{"formula": "CdSiSb2", "sg": "#122", "case": "vanadium substituting for silicon, 1 out of 8", "xc": "DFT-LDA", "remark": "doubtful: it includes the strain energy of another functional's geometry", "ΔE_sub [eV]": 1.24}
{"formula": "intermetallic Ag6Zn6Sn", "sg": "#12", "case": "copper substituting for silver (site 3 of 3), 1 out of 12", "xc": "HSE06 hybrid DFT", "ΔE_sub [eV]": 0.18}
{"formula": "Nb6RuAu", "sg": "Pm-3", "case": "Ag substituting for Ru, 1 in 4", "xc": "HSE06 hybrid DFT", "ΔE_sub [eV]": 2.27}
{"formula": "barium iridium gallium nitride (Ba2IrGaN)", "sg": "#123", "case": "cesium substituting for barium, 1 out of 12", "xc": "r2SCAN+SOC", "ΔE_sub [eV]": 1.82}
{"formula": "strontium iridium cobalt silicide (Sr2IrCoSi2)", "sg": "#115", "case": "iron substituting for iridium, 1 out of 4", "xc": "HSE06 hybrid DFT", "remark": "doubtful: it includes the strain energy of another functional's geometry", "ΔE_sub [eV]": 2.78}
{"formula": "SrAuCuSi2", "sg": "I-4m2", "case": "Ni substituting for Cu, 1 in 5", "xc": "rev-vdW-DF2", "remark": "doubtful: it includes the strain energy of another functional's geometry", "ΔE_sub [eV]": -0.30}
{"formula": "beryllium mercury sulfide (BeHgS2)", "sg": "#115", "case": "gallium substituting for beryllium, 1 out of 8", "xc": "r2SCAN meta-GGA", "ΔE_sub [eV]": 1.69}
{"formula": "Zr2RuPt3Si4", "sg": "P-4m2", "case": "Sc substituting for Zr, 1 in 8", "xc": "r2SCAN meta-GGA", "ΔE_sub [eV]": -0.02}
{"formula": "intermetallic Zr5Co2Ga", "sg": "#140", "case": "cadmium substituting for gallium, 1 out of 4", "xc": "r2SCAN meta-GGA", "ΔE_sub [eV]": 1.39}
{"formula": "intermetallic ZrAu3Al2", "sg": "#194", "case": "palladium substituting for gold (11-fold site), 1 out of 18", "xc": "r2SCAN meta-GGA", "ΔE_sub [eV]": -0.75}
{"formula": "TiSiC2", "sg": "P63mc", "case": "Ga substituting for Si, 1 in 8", "xc": "r2SCAN+rVV10", "remark": "doubtful: it includes the strain energy of another functional's geometry", "ΔE_sub [eV]": 2.16}
{"formula": "zirconium niobium boride (ZrNbB2)", "sg": "#5", "case": "carbon substituting for boron (9-fold site), 1 out of 14", "xc": "MS-PBEl", "ΔE_sub [eV]": 0.97}
{"formula": "Li3TaSSe3", "sg": "R3m", "case": "Cl substituting for Se, 1 in 12", "xc": "r2SCAN+D3(BJ)", "ΔE_sub [eV]": 0.38}
{"formula": "4H-SnS2", "sg": "P63mc", "case": "Au substituting for Sn, 1 in 18", "xc": "rVV10", "ΔE_sub [eV]": 1.95}
{"formula": "intermetallic Ti5Sn2", "sg": "#12", "case": "niobium substituting for titanium (site 1 of 3), 1 out of 20", "xc": "DFT (PBEsol)", "ΔE_sub [eV]": 0.35}
{"formula": "hexagonal ScRuSi", "case": "tin substituting for silicon (9-fold site), 1 out of 9", "xc": "r2SCAN+SOC", "remark": "doubtful: it includes the strain energy of another functional's geometry", "ΔE_sub [eV]": 1.20}
{"formula": "B2 CoAl", "sg": "#221", "case": "copper substituting for cobalt, 1 out of 16", "xc": "AM05", "remark": "doubtful: it includes the strain energy of another functional's geometry", "ΔE_sub [eV]": 1.08}
{"formula": "strontium cobalt palladium nitride (Sr2CoPdN)", "sg": "#123", "case": "hafnium substituting for strontium, 1 out of 12", "xc": "DFT-LDA", "remark": "doubtful: it includes the strain energy of another functional's geometry", "ΔE_sub [eV]": -0.88}
{"formula": "intermetallic TiAu4", "sg": "#12", "case": "cobalt substituting for titanium, 1 out of 6", "xc": "r2SCAN meta-GGA", "ΔE_sub [eV]": 1.83}
{"formula": "intermetallic TaPd2", "sg": "#71", "case": "lead substituting for tantalum, 1 out of 9", "xc": "PET-OMAD-S (machine-learned potential)", "ΔE_sub [eV]": 1.58}
{"formula": "hafnium zirconium tin selenide (Hf2ZrSnSe8)", "sg": "#156", "case": "indium substituting for tin, 1 out of 4", "xc": "rVV10", "ΔE_sub [eV]": 0.29}
{"formula": "Ta2NbN3", "sg": "P-6", "case": "Pb substituting for Nb, 1 in 6", "xc": "LAK", "remark": "doubtful: it includes the strain energy of another functional's geometry", "ΔE_sub [eV]": 7.21}
{"formula": "nickel silicide (Ni3Si)", "sg": "#194", "case": "platinum substituting for nickel, 1 out of 18", "xc": "PET-OMat-S (machine-learned potential)", "ΔE_sub [eV]": 0.15}
{"formula": "intermetallic Hf3Cu", "sg": "#123", "case": "zinc substituting for copper, 1 out of 8", "xc": "SevenNet-0 (machine-learned potential)", "ΔE_sub [eV]": 0.10}